Relaxed structures from a DFT study of Ru at the coincidence interface of Mo(110) with N-terminated TiN(111)

They can include metastable forms and reference structures, such as a clean host or a free molecule. Learned potentials proposed many of the starting structures, and made any amorphous part.

A periodic cell (Mo82N52RuTi39), relaxed in r2SCAN with the first 40 atoms held:
174
Lattice="7.2762 2.5725 0 -1.819 12.8626 0 -0.2757 -3.5504 21.373" pbc="T T T"
Ti 0.015 -1.74 17.378
Ti 2.944 -1.738 17.407
Ti 1.447 0.794 17.412
Ti 4.363 0.821 17.388
Ti 2.827 3.326 17.446
Ti 5.783 3.336 17.439
Ti 4.052 11.103 17.44
Ti -0.108 3.313 17.484
Ti 4.223 5.902 17.507
Ti -0.28 8.522 17.497
Ti 1.272 5.947 17.57
Ti 2.655 8.497 17.606
Ti 5.615 8.504 17.551
N -0.018 -0.075 18.58
N 2.939 -0.001 18.638
N 1.364 2.379 18.619
N 4.292 2.438 18.578
N 1.493 -2.5 18.743
N 5.896 0.07 18.739
N 2.763 4.922 18.721
N 5.657 4.893 18.734
N -0.099 4.889 18.769
N 4.308 7.502 18.804
N 2.532 10.395 18.79
N 5.403 10.395 18.83
N 1.118 7.726 18.938
Mo 1.327 3.854 20.045
Mo 0.167 -1.526 20.117
Mo 2.932 -1.48 20.129
Mo 4.039 3.883 20.07
Mo 5.771 6.43 20.092
Mo 2.882 6.502 20.074
Mo -0.609 1.146 20.228
Mo 2.06 1.147 20.243
Mo 4.737 1.131 20.185
Mo -0.511 8.806 20.2
Mo 3.935 11.397 20.162
Mo 0.17 6.25 20.304
Mo 4.79 8.903 20.287
Mo 2.164 9.014 20.381
Mo 1.47 3.441 1.01
Mo 4.185 3.446 1.037
Mo 6.908 3.442 1.05
Mo 6.003 6.037 0.969
Mo 0.537 6.057 1.008
Mo 3.256 6.054 0.971
Mo 2.372 8.62 1.02
Mo 5.085 8.638 1.016
Mo 2.346 0.887 1.077
Mo -0.374 8.594 1.103
Mo -1.286 11.186 1.119
Mo 1.449 11.167 1.13
Mo 4.181 11.159 1.108
Mo 3.27 13.773 1.149
Mo 0.52 2.187 3.27
Mo 3.239 2.184 3.297
Mo 5.976 2.181 3.31
Mo 5.077 4.749 3.276
Mo -0.354 4.75 3.256
Mo 2.369 4.751 3.264
Mo 1.479 7.315 3.282
Mo 4.203 7.319 3.262
Mo 0.54 9.882 3.325
Mo 3.282 9.882 3.308
Mo 6.015 9.88 3.296
Mo -0.393 12.468 3.316
Mo 2.342 12.46 3.32
Mo 5.082 12.459 3.336
Mo 2.347 0.885 5.517
Mo 1.453 3.467 5.495
Mo 4.194 3.454 5.513
Mo 6.901 3.466 5.51
Mo 0.556 6.034 5.499
Mo 3.287 6.032 5.509
Mo 6.011 6.034 5.504
Mo -0.369 8.595 5.521
Mo 2.367 8.599 5.509
Mo 5.099 8.603 5.501
Mo -1.304 11.167 5.522
Mo 1.432 11.16 5.521
Mo 4.17 11.168 5.524
Mo 3.242 13.725 5.497
Mo 1.39 -0.436 7.732
Ru 5.975 2.118 7.677
Mo 0.552 2.166 7.732
Mo 3.235 2.161 7.716
Mo -0.297 4.792 7.713
Mo 2.434 4.783 7.719
Mo 1.511 7.332 7.745
Mo 4.242 7.358 7.726
Mo 2.308 12.442 7.75
Mo 5.149 4.794 7.758
Mo -1.235 7.312 7.756
Mo 0.515 9.872 7.764
Mo 3.28 9.869 7.763
Mo 5.037 12.416 7.761
Mo 5.817 3.278 10.007
Mo 2.671 8.446 10.045
Mo 5.565 8.443 10.043
Mo -0.21 8.462 10.036
Mo 4.184 11.041 10.02
Mo -1.603 11.091 10.003
Mo 1.309 11.052 10.009
Mo 1.576 0.754 10.077
Mo 4.555 0.789 10.056
Mo -0.154 3.313 10.062
Mo 2.826 3.31 10.058
Mo 1.208 5.87 10.052
Mo 4.16 5.877 10.058
N 3.041 -0.065 11.29
N 0.045 -0.029 11.277
N 1.356 2.538 11.314
N 4.342 2.553 11.299
N -0.224 5.063 11.348
N 2.717 5.08 11.339
N 5.675 5.067 11.317
N 1.227 7.603 11.344
N 4.136 7.614 11.348
N -0.203 10.206 11.303
N 2.705 10.184 11.323
N 5.605 10.175 11.332
N 4.166 12.78 11.287
Ti 1.518 -0.919 12.512
Ti -0.073 1.682 12.548
Ti 2.885 1.68 12.531
Ti 5.849 1.66 12.509
Ti 2.633 11.928 12.526
Ti 1.312 4.232 12.588
Ti 4.259 4.244 12.572
Ti -0.205 6.772 12.612
Ti 2.719 6.782 12.614
Ti 5.647 6.782 12.598
Ti -1.71 9.341 12.557
Ti 1.221 9.342 12.585
Ti 4.146 9.341 12.599
N 0.062 -1.792 13.725
N 1.451 0.784 13.715
N 4.397 0.786 13.713
N 5.774 3.358 13.732
N 1.177 11.063 13.749
N -0.126 3.363 13.782
N 2.822 3.361 13.758
N 1.269 5.93 13.812
N 4.206 5.934 13.802
N -0.238 8.485 13.792
N 2.686 8.488 13.81
N 5.613 8.495 13.812
N 4.107 11.057 13.771
Ti 0.004 -0.078 14.972
Ti 2.948 -0.087 14.978
Ti 5.877 -0.09 14.995
Ti 1.376 2.478 14.981
Ti 4.333 2.494 14.979
Ti 2.761 5.051 15.03
Ti 5.707 5.054 15.005
Ti -0.287 10.199 15.017
Ti 2.654 10.195 15.048
Ti -0.175 5.05 15.066
Ti 1.236 7.629 15.094
Ti 4.163 7.632 15.088
Ti 5.589 10.204 15.071
N 1.483 -0.925 16.181
N 4.418 -0.925 16.212
N -0.068 1.631 16.208
N 2.879 1.639 16.18
N 5.82 1.646 16.173
N 4.266 4.202 16.238
N -1.742 9.358 16.247
N 1.317 4.205 16.282
N -0.21 6.77 16.338
N 2.72 6.772 16.341
N 5.659 6.77 16.306
N 1.202 9.35 16.298
N 4.124 9.343 16.334

A periodic cell (Mo82N52RuTi39), relaxed in r2SCAN with the first 40 atoms held:
174
Lattice="7.2762 2.5725 0 -1.819 12.8626 0 -0.2757 -3.5504 21.373" pbc="T T T"
Ti 0.015 -1.74 17.378
Ti 2.944 -1.738 17.407
Ti 1.447 0.794 17.412
Ti 4.363 0.821 17.388
Ti 2.827 3.326 17.446
Ti 5.783 3.336 17.439
Ti 4.052 11.103 17.44
Ti -0.108 3.313 17.484
Ti 4.223 5.902 17.507
Ti -0.28 8.522 17.497
Ti 1.272 5.947 17.57
Ti 2.655 8.497 17.606
Ti 5.615 8.504 17.551
N -0.018 -0.075 18.58
N 2.939 -0.001 18.638
N 1.364 2.379 18.619
N 4.292 2.438 18.578
N 1.493 -2.5 18.743
N 5.896 0.07 18.739
N 2.763 4.922 18.721
N 5.657 4.893 18.734
N -0.099 4.889 18.769
N 4.308 7.502 18.804
N 2.532 10.395 18.79
N 5.403 10.395 18.83
N 1.118 7.726 18.938
Mo 1.327 3.854 20.045
Mo 0.167 -1.526 20.117
Mo 2.932 -1.48 20.129
Mo 4.039 3.883 20.07
Mo 5.771 6.43 20.092
Mo 2.882 6.502 20.074
Mo -0.609 1.146 20.228
Mo 2.06 1.147 20.243
Mo 4.737 1.131 20.185
Mo -0.511 8.806 20.2
Mo 3.935 11.397 20.162
Mo 0.17 6.25 20.304
Mo 4.79 8.903 20.287
Mo 2.164 9.014 20.381
Mo 1.46 3.442 1.007
Mo 4.174 3.445 1.031
Mo 6.896 3.443 1.048
Mo 5.993 6.037 0.969
Mo 0.525 6.061 1.004
Mo 3.245 6.054 0.973
Mo 2.365 8.621 1.021
Mo 5.074 8.637 1.018
Mo 2.332 0.888 1.079
Mo -0.386 8.595 1.104
Mo -1.297 11.185 1.117
Mo 1.439 11.168 1.129
Mo 4.168 11.161 1.111
Mo 3.257 13.774 1.151
Mo 2.345 4.759 3.245
Mo 0.493 2.183 3.283
Mo 3.211 2.187 3.3
Mo 5.95 2.179 3.296
Mo -0.37 4.746 3.263
Mo 5.054 4.75 3.271
Mo 1.456 7.314 3.282
Mo 4.186 7.318 3.266
Mo 0.524 9.88 3.322
Mo 3.262 9.881 3.309
Mo 5.997 9.88 3.297
Mo -0.414 12.465 3.315
Mo 2.319 12.463 3.33
Mo 5.063 12.455 3.337
Mo 2.306 0.883 5.515
Mo 1.414 3.465 5.505
Mo 4.141 3.467 5.492
Mo 6.861 3.456 5.499
Mo 0.528 6.028 5.503
Mo 3.249 6.029 5.503
Mo 5.983 6.024 5.512
Mo -0.396 8.595 5.524
Mo 2.341 8.596 5.509
Mo 5.074 8.598 5.504
Mo -1.329 11.165 5.515
Mo 1.405 11.16 5.521
Mo 4.142 11.163 5.524
Mo 3.217 13.737 5.516
Mo 1.331 -0.456 7.727
Ru 0.516 2.151 7.682
Mo 3.199 2.157 7.712
Mo 5.901 2.153 7.712
Mo -0.329 4.792 7.723
Mo 2.383 4.762 7.735
Mo 5.07 4.775 7.74
Mo 1.475 7.332 7.739
Mo 4.214 7.341 7.723
Mo 2.247 12.427 7.75
Mo -1.275 7.317 7.758
Mo 0.488 9.854 7.768
Mo 3.249 9.867 7.766
Mo 4.997 12.422 7.765
Mo 1.625 0.786 10.027
Mo 4.581 0.774 10.033
Mo -0.138 3.307 10.008
Mo -0.215 8.449 10.038
Mo 2.67 8.439 10.039
Mo 5.577 8.431 10.045
Mo 4.182 11.032 10.034
Mo -1.591 11.064 10.009
Mo 1.297 11.053 10.024
Mo 2.895 3.294 10.09
Mo 5.894 3.314 10.074
Mo 1.242 5.864 10.059
Mo 4.197 5.879 10.065
N 3.053 -0.06 11.284
N 0.107 -0.049 11.278
N 1.38 2.547 11.29
N 4.397 2.535 11.302
N -0.205 5.048 11.34
N 2.743 5.085 11.342
N 5.705 5.104 11.319
N 1.231 7.604 11.347
N 4.143 7.62 11.348
N -0.194 10.192 11.312
N 2.704 10.174 11.325
N 5.607 10.166 11.336
N 4.179 12.783 11.296
Ti 1.541 -0.922 12.516
Ti -0.039 1.679 12.538
Ti 2.905 1.677 12.516
Ti 5.863 1.659 12.518
Ti 2.656 11.921 12.532
Ti 1.323 4.233 12.576
Ti 4.275 4.247 12.574
Ti -0.197 6.768 12.612
Ti 2.731 6.782 12.612
Ti 5.666 6.786 12.598
Ti -1.697 9.337 12.565
Ti 1.233 9.337 12.591
Ti 4.155 9.338 12.605
N 0.075 -1.794 13.729
N 1.468 0.785 13.714
N 4.409 0.784 13.715
N 5.794 3.36 13.727
N -0.11 3.363 13.779
N 2.837 3.36 13.75
N 1.278 5.927 13.81
N 4.218 5.933 13.802
N -0.228 8.482 13.795
N 2.695 8.484 13.813
N 5.623 8.493 13.814
N 1.188 11.061 13.752
N 4.117 11.055 13.775
Ti 0.014 -0.077 14.973
Ti 2.956 -0.086 14.979
Ti 5.885 -0.092 14.999
Ti 1.39 2.48 14.978
Ti 4.346 2.494 14.978
Ti 2.77 5.049 15.029
Ti 5.719 5.051 15.001
Ti -0.28 10.199 15.02
Ti 2.657 10.196 15.046
Ti -0.166 5.051 15.068
Ti 1.243 7.626 15.097
Ti 4.172 7.628 15.089
Ti 5.593 10.202 15.069
N 1.488 -0.924 16.182
N 4.422 -0.924 16.213
N -0.061 1.632 16.206
N 2.885 1.64 16.178
N 5.826 1.646 16.173
N 4.272 4.202 16.236
N -1.737 9.357 16.249
N 1.322 4.204 16.28
N -0.208 6.77 16.338
N 2.724 6.771 16.341
N 5.663 6.769 16.305
N 1.206 9.348 16.3
N 4.126 9.342 16.335

A periodic cell (Mo82N52RuTi39), relaxed in r2SCAN with the first 40 atoms held:
174
Lattice="7.2762 2.5725 0 -1.819 12.8626 0 -0.2757 -3.5504 21.373" pbc="T T T"
Ti 0.015 -1.74 17.378
Ti 2.944 -1.738 17.407
Ti 1.447 0.794 17.412
Ti 4.363 0.821 17.388
Ti 2.827 3.326 17.446
Ti 5.783 3.336 17.439
Ti 4.052 11.103 17.44
Ti -0.108 3.313 17.484
Ti 4.223 5.902 17.507
Ti -0.28 8.522 17.497
Ti 1.272 5.947 17.57
Ti 2.655 8.497 17.606
Ti 5.615 8.504 17.551
N -0.018 -0.075 18.58
N 2.939 -0.001 18.638
N 1.364 2.379 18.619
N 4.292 2.438 18.578
N 1.493 -2.5 18.743
N 5.896 0.07 18.739
N 2.763 4.922 18.721
N 5.657 4.893 18.734
N -0.099 4.889 18.769
N 4.308 7.502 18.804
N 2.532 10.395 18.79
N 5.403 10.395 18.83
N 1.118 7.726 18.938
Mo 1.327 3.854 20.045
Mo 0.167 -1.526 20.117
Mo 2.932 -1.48 20.129
Mo 4.039 3.883 20.07
Mo 5.771 6.43 20.092
Mo 2.882 6.502 20.074
Mo -0.609 1.146 20.228
Mo 2.06 1.147 20.243
Mo 4.737 1.131 20.185
Mo -0.511 8.806 20.2
Mo 3.935 11.397 20.162
Mo 0.17 6.25 20.304
Mo 4.79 8.903 20.287
Mo 2.164 9.014 20.381
Mo 1.463 3.444 1.007
Mo 4.177 3.449 1.036
Mo 6.9 3.446 1.047
Mo 5.995 6.041 0.969
Mo 0.527 6.062 1.006
Mo 3.248 6.059 0.97
Mo 2.366 8.624 1.022
Mo 5.075 8.641 1.016
Mo 2.337 0.892 1.079
Mo -0.384 8.597 1.103
Mo -1.292 11.189 1.12
Mo 1.442 11.17 1.127
Mo 4.173 11.163 1.111
Mo 3.263 13.776 1.147
Mo 0.5 2.189 3.276
Mo 3.224 2.188 3.292
Mo 5.962 2.186 3.302
Mo -0.37 4.756 3.253
Mo 2.345 4.761 3.256
Mo 5.056 4.76 3.269
Mo 1.461 7.32 3.284
Mo 4.185 7.326 3.262
Mo 0.529 9.884 3.323
Mo 3.267 9.886 3.305
Mo 6.001 9.885 3.297
Mo -0.404 12.468 3.307
Mo 2.33 12.465 3.325
Mo 5.068 12.461 3.335
Mo 2.326 0.889 5.506
Mo 1.43 3.478 5.488
Mo 4.157 3.478 5.484
Mo 6.882 3.469 5.499
Mo 0.529 6.043 5.507
Mo 3.253 6.045 5.512
Mo 5.987 6.045 5.498
Mo -0.395 8.6 5.528
Mo 2.338 8.603 5.517
Mo 5.072 8.603 5.495
Mo -1.318 11.164 5.516
Mo 1.417 11.172 5.51
Mo 4.149 11.169 5.526
Mo 3.234 13.742 5.514
Mo 1.35 -0.447 7.728
Mo 5.913 2.147 7.707
Mo 0.54 2.197 7.731
Mo 3.218 2.163 7.698
Mo -0.319 4.811 7.717
Mo 2.413 4.801 7.725
Mo 5.123 4.793 7.735
Mo 4.222 7.36 7.727
Mo -1.279 7.324 7.766
Mo 1.467 7.351 7.773
Mo 0.471 9.864 7.773
Mo 3.242 9.872 7.765
Mo 2.252 12.414 7.751
Mo 4.99 12.43 7.782
Mo 4.584 0.775 10.034
Ru -0.166 8.425 10.009
Mo 5.574 8.449 10.047
Mo 1.294 11.032 10.015
Mo 4.18 11.013 10.047
Mo -1.587 11.073 10.041
Mo 1.604 0.748 10.057
Mo -0.14 3.315 10.062
Mo 2.853 3.297 10.059
Mo 5.868 3.31 10.07
Mo 1.258 5.874 10.064
Mo 4.182 5.88 10.064
Mo 2.69 8.418 10.051
N 3.059 -0.078 11.279
N 0.082 -0.043 11.286
N 1.376 2.535 11.308
N 4.367 2.537 11.295
N -0.208 5.069 11.343
N 2.74 5.074 11.343
N 5.688 5.096 11.332
N 1.236 7.602 11.325
N -0.194 10.191 11.306
N 2.701 10.169 11.325
N 5.615 10.173 11.324
N 4.173 12.77 11.294
N 4.154 7.616 11.351
Ti 1.531 -0.901 12.533
Ti 5.862 1.649 12.511
Ti 2.908 1.671 12.521
Ti 2.657 11.92 12.53
Ti -0.054 1.678 12.551
Ti 1.319 4.234 12.584
Ti 4.271 4.236 12.571
Ti -0.2 6.771 12.61
Ti 2.753 6.765 12.631
Ti 5.664 6.79 12.604
Ti -1.699 9.328 12.56
Ti 1.221 9.347 12.582
Ti 4.136 9.327 12.615
N 0.073 -1.799 13.727
N 1.462 0.788 13.722
N 4.406 0.782 13.715
N 5.785 3.353 13.729
N 1.186 11.061 13.749
N -0.114 3.362 13.781
N 2.832 3.358 13.754
N 1.277 5.93 13.809
N 4.219 5.928 13.807
N -0.229 8.482 13.794
N 2.688 8.481 13.815
N 5.62 8.493 13.816
N 4.118 11.052 13.772
Ti 0.011 -0.08 14.974
Ti 2.952 -0.089 14.98
Ti 5.882 -0.094 14.993
Ti 1.387 2.476 14.98
Ti 4.342 2.492 14.982
Ti 2.766 5.051 15.032
Ti 5.713 5.053 15.001
Ti -0.282 10.196 15.021
Ti 2.658 10.194 15.043
Ti -0.166 5.051 15.067
Ti 1.243 7.628 15.095
Ti 4.17 7.629 15.091
Ti 5.594 10.2 15.069
N 1.486 -0.926 16.182
N 4.421 -0.925 16.213
N -0.065 1.631 16.207
N 2.884 1.638 16.18
N 5.825 1.644 16.174
N 4.271 4.202 16.238
N -1.739 9.356 16.248
N 1.321 4.202 16.282
N -0.207 6.77 16.338
N 2.724 6.771 16.341
N 5.664 6.77 16.307
N 1.205 9.348 16.3
N 4.126 9.342 16.335

A slab (Mo82N52RuTi39), relaxed in r2SCAN with the first 40 atoms held:
174
Lattice="7.2762 2.5725 0 -1.819 12.8626 0 0 0 32.88" pbc="T T F"
Ti 1.447 0.794 12.41
Ti 2.827 3.326 12.444
Ti 5.783 3.336 12.438
Ti 1.125 11.125 12.406
Ti 4.052 11.103 12.439
Ti 2.544 13.684 12.387
Ti 5.472 13.695 12.376
Ti -0.108 3.313 12.483
Ti 4.223 5.902 12.506
Ti -0.28 8.522 12.495
Ti 5.615 8.504 12.55
Ti 1.272 5.947 12.568
Ti 2.655 8.497 12.605
N 1.364 2.379 13.618
N 4.292 2.438 13.577
N 1.12 12.862 13.637
N 5.439 15.36 13.578
N 2.763 4.922 13.72
N 5.657 4.893 13.733
N -0.326 10.363 13.742
N 4.077 12.933 13.737
N -0.099 4.889 13.768
N 4.308 7.502 13.803
N 2.532 10.395 13.789
N 5.403 10.395 13.829
N 1.118 7.726 13.937
Mo 1.327 3.854 15.044
Mo 4.039 3.883 15.068
Mo 5.771 6.43 15.09
Mo 2.882 6.502 15.072
Mo 1.113 11.383 15.127
Mo 5.624 13.909 15.115
Mo 2.06 1.147 15.241
Mo 6.667 3.719 15.226
Mo -0.511 8.806 15.199
Mo 3.935 11.397 15.161
Mo 2.918 13.994 15.183
Mo 0.17 6.25 15.302
Mo 4.79 8.903 15.285
Mo 2.164 9.014 15.379
N 1.363 2.516 6.519
N 4.303 2.508 6.507
N 5.698 5.094 6.538
N -0.303 10.194 6.533
N 1.09 12.778 6.503
N 4.032 12.771 6.515
N 5.425 15.36 6.5
N -0.176 5.085 6.577
N 2.76 5.092 6.558
N 1.231 7.635 6.587
N 4.165 7.645 6.587
N 2.636 10.193 6.555
N 5.572 10.198 6.574
Ti -0.105 1.63 7.283
Ti 2.834 1.625 7.273
Ti 1.299 4.21 7.331
Ti 4.235 4.208 7.304
Ti 1.163 9.346 7.35
Ti -0.384 11.911 7.28
Ti 2.557 11.912 7.297
Ti 5.499 11.915 7.321
Ti 3.953 14.485 7.273
Ti -0.235 6.782 7.384
Ti 2.702 6.784 7.379
Ti 5.639 6.787 7.359
Ti 4.104 9.35 7.372
N 1.432 0.797 8.807
N 2.82 3.378 8.849
N 5.766 3.375 8.823
N 1.159 11.055 8.845
N 2.554 13.647 8.806
N 5.497 13.635 8.82
N -0.118 3.372 8.877
N 1.287 5.933 8.917
N 4.218 5.938 8.901
N -0.246 8.485 8.899
N 2.691 8.492 8.92
N 5.625 8.498 8.921
N 4.093 11.053 8.873
Ti 1.372 2.464 9.946
Ti 5.439 15.339 9.95
Ti 4.321 2.475 9.951
Ti 5.705 5.049 9.968
Ti 2.76 5.056 10.002
Ti -0.304 10.201 9.984
Ti 2.642 10.196 10.017
Ti 5.59 10.205 10.049
Ti 1.105 12.769 9.954
Ti 4.034 12.773 9.964
Ti -0.167 5.067 10.059
Ti 1.248 7.635 10.095
Ti 4.176 7.643 10.088
N -0.066 1.634 11.197
N 2.874 1.64 11.173
N 4.272 4.204 11.227
N -0.345 11.934 11.176
N 2.589 11.936 11.207
N 5.526 11.935 11.243
N 3.993 14.505 11.169
N 1.328 4.203 11.272
N -0.212 6.778 11.333
N 2.728 6.773 11.337
N 5.67 6.769 11.3
N 1.194 9.359 11.294
N 4.12 9.353 11.33
Mo 2.982 2.507 17.338
Mo 5.729 2.488 17.342
Mo 0.259 2.51 17.378
Mo 2.1 5.074 17.389
Mo 4.808 5.091 17.382
Mo -0.624 12.756 17.373
Mo 2.094 12.762 17.408
Mo 4.814 12.762 17.416
Mo -0.645 5.047 17.469
Mo 1.178 7.623 17.493
Mo 3.909 7.618 17.486
Mo 0.253 10.208 17.453
Mo 2.999 10.228 17.517
Mo 5.72 10.216 17.494
Mo 2.085 1.206 19.626
Mo 1.202 3.771 19.639
Mo 3.924 3.773 19.628
Mo 6.643 3.777 19.617
Mo 2.978 14.07 19.644
Mo 0.276 6.338 19.684
Mo 3.009 6.34 19.664
Mo 5.74 6.337 19.656
Mo -0.661 8.915 19.674
Mo 2.075 8.922 19.696
Mo 4.815 8.91 19.693
Mo -1.579 11.499 19.655
Mo 1.147 11.498 19.658
Mo 3.882 11.502 19.679
Mo 0.262 2.483 21.857
Mo 2.99 2.489 21.876
Mo 5.713 2.475 21.891
Mo 2.091 5.045 21.888
Mo 4.817 5.049 21.87
Mo -0.641 5.054 21.886
Mo 1.176 7.63 21.896
Mo 3.906 7.626 21.893
Mo 0.261 10.221 21.89
Mo 2.991 10.206 21.881
Mo 5.721 10.219 21.904
Mo -0.646 12.794 21.858
Mo 2.09 12.807 21.883
Mo 4.815 12.79 21.89
Mo 2.118 1.203 24.091
Mo 1.179 3.773 24.101
Mo 3.938 3.755 24.134
Mo 6.644 3.784 24.07
Mo 0.266 6.345 24.136
Mo 2.999 6.34 24.135
Mo 5.733 6.345 24.145
Mo -0.67 8.913 24.12
Mo 4.806 8.914 24.142
Mo 1.165 11.492 24.058
Mo 3.853 11.509 24.114
Mo -1.56 11.567 24.145
Mo 2.066 8.924 24.16
Mo 3.006 14.061 24.15
Mo 0.306 2.401 26.222
Mo 2.989 2.569 26.186
Mo 2.104 5.036 26.233
Mo 4.865 5.042 26.206
Mo 5.702 10.147 26.242
Mo 0.18 10.232 26.228
Mo 2.946 10.244 26.198
Ru 4.823 12.624 26.155
Mo -0.639 5.031 26.258
Mo 1.16 7.629 26.252
Mo 3.894 7.643 26.253
Mo 0.439 12.717 26.408
Mo 5.268 15.269 26.441

A slab (Mo82N52RuTi39), relaxed in r2SCAN with the first 40 atoms held:
174
Lattice="7.2762 2.5725 0 -1.819 12.8626 0 0 0 32.88" pbc="T T F"
Ti 1.447 0.794 12.41
Ti 2.827 3.326 12.444
Ti 5.783 3.336 12.438
Ti 1.125 11.125 12.406
Ti 4.052 11.103 12.439
Ti 2.544 13.684 12.387
Ti 5.472 13.695 12.376
Ti -0.108 3.313 12.483
Ti 4.223 5.902 12.506
Ti -0.28 8.522 12.495
Ti 5.615 8.504 12.55
Ti 1.272 5.947 12.568
Ti 2.655 8.497 12.605
N 1.364 2.379 13.618
N 4.292 2.438 13.577
N 1.12 12.862 13.637
N 5.439 15.36 13.578
N 2.763 4.922 13.72
N 5.657 4.893 13.733
N -0.326 10.363 13.742
N 4.077 12.933 13.737
N -0.099 4.889 13.768
N 4.308 7.502 13.803
N 2.532 10.395 13.789
N 5.403 10.395 13.829
N 1.118 7.726 13.937
Mo 1.327 3.854 15.044
Mo 4.039 3.883 15.068
Mo 5.771 6.43 15.09
Mo 2.882 6.502 15.072
Mo 1.113 11.383 15.127
Mo 5.624 13.909 15.115
Mo 2.06 1.147 15.241
Mo 6.667 3.719 15.226
Mo -0.511 8.806 15.199
Mo 3.935 11.397 15.161
Mo 2.918 13.994 15.183
Mo 0.17 6.25 15.302
Mo 4.79 8.903 15.285
Mo 2.164 9.014 15.379
N 1.362 2.516 6.519
N 4.303 2.508 6.507
N 5.698 5.094 6.539
N -0.303 10.194 6.533
N 1.09 12.778 6.503
N 4.032 12.771 6.515
N 5.425 15.36 6.5
N -0.176 5.085 6.577
N 2.76 5.092 6.558
N 1.23 7.635 6.587
N 4.164 7.645 6.587
N 2.635 10.193 6.555
N 5.572 10.198 6.574
Ti -0.105 1.63 7.283
Ti 2.834 1.625 7.273
Ti 1.299 4.21 7.331
Ti 4.235 4.208 7.304
Ti -0.384 11.911 7.28
Ti 2.557 11.912 7.297
Ti 5.498 11.915 7.321
Ti 3.952 14.485 7.273
Ti -0.235 6.782 7.385
Ti 2.702 6.784 7.379
Ti 5.639 6.787 7.36
Ti 1.163 9.346 7.35
Ti 4.104 9.35 7.372
N 1.431 0.797 8.808
N 2.819 3.378 8.849
N 5.766 3.375 8.823
N 1.159 11.055 8.845
N 2.554 13.647 8.806
N 5.497 13.635 8.82
N -0.118 3.372 8.877
N 1.287 5.934 8.917
N 4.218 5.938 8.901
N -0.246 8.486 8.899
N 2.691 8.492 8.92
N 5.625 8.498 8.921
N 4.093 11.053 8.874
Ti 1.373 2.464 9.946
Ti 5.439 15.339 9.949
Ti 4.321 2.474 9.951
Ti 5.705 5.049 9.969
Ti 2.761 5.056 10.002
Ti -0.304 10.201 9.984
Ti 2.642 10.196 10.018
Ti 1.105 12.768 9.954
Ti 4.034 12.773 9.964
Ti -0.167 5.067 10.06
Ti 1.248 7.635 10.095
Ti 4.176 7.643 10.088
Ti 5.59 10.205 10.05
N -0.066 1.633 11.197
N 2.874 1.64 11.174
N 4.272 4.204 11.227
N -0.345 11.934 11.176
N 2.589 11.936 11.207
N 5.525 11.936 11.243
N 3.993 14.505 11.169
N 1.329 4.203 11.272
N -0.211 6.778 11.333
N 2.729 6.773 11.337
N 5.67 6.769 11.3
N 1.194 9.359 11.295
N 4.12 9.353 11.33
Mo 2.98 2.508 17.342
Mo 5.729 2.49 17.343
Mo 0.258 2.511 17.377
Mo 2.1 5.074 17.387
Mo 4.809 5.093 17.38
Mo -0.624 12.753 17.377
Mo 2.092 12.762 17.408
Mo 4.812 12.761 17.42
Mo -0.645 5.048 17.471
Mo 1.179 7.624 17.494
Mo 3.91 7.62 17.482
Mo 0.249 10.207 17.452
Mo 2.995 10.229 17.519
Mo 5.719 10.216 17.489
Mo 2.083 1.208 19.62
Mo 1.197 3.766 19.644
Mo 3.924 3.771 19.628
Mo 6.64 3.776 19.617
Mo 2.974 14.069 19.64
Mo 0.274 6.335 19.677
Mo 3.009 6.337 19.666
Mo 5.737 6.335 19.655
Mo -0.66 8.918 19.672
Mo 2.072 8.925 19.694
Mo 4.815 8.915 19.697
Mo -1.577 11.502 19.652
Mo 1.145 11.501 19.669
Mo 3.885 11.503 19.672
Mo 0.273 2.482 21.872
Mo 2.994 2.492 21.878
Mo 5.718 2.489 21.892
Mo -0.634 5.052 21.883
Mo 2.097 5.054 21.876
Mo 4.824 5.053 21.878
Mo 1.179 7.633 21.894
Mo 3.905 7.632 21.889
Mo 0.265 10.228 21.91
Mo 2.987 10.212 21.892
Mo 5.719 10.209 21.886
Mo -0.654 12.79 21.878
Mo 2.075 12.798 21.875
Mo 4.804 12.79 21.878
Mo 2.105 1.187 24.135
Mo 1.175 3.773 24.116
Mo 3.901 3.772 24.134
Mo 6.636 3.775 24.119
Mo 0.284 6.346 24.131
Mo 2.999 6.349 24.133
Mo 5.725 6.355 24.129
Mo -0.667 8.898 24.096
Mo 2.079 8.929 24.14
Mo 4.817 8.923 24.124
Mo -1.555 11.489 24.126
Mo 1.19 11.53 24.125
Mo 3.865 11.518 24.142
Mo 3.001 14.063 24.127
Ru 0.214 10.196 26.084
Mo 0.298 2.506 26.247
Mo 2.97 2.543 26.212
Mo 5.798 2.509 26.213
Mo -0.628 5.072 26.246
Mo 4.854 5.073 26.244
Mo 3.02 10.177 26.23
Mo 5.717 10.225 26.209
Mo -0.673 12.769 26.21
Mo 4.796 12.786 26.213
Mo 2.117 5.062 26.258
Mo 1.175 7.612 26.256
Mo 3.873 7.677 26.253
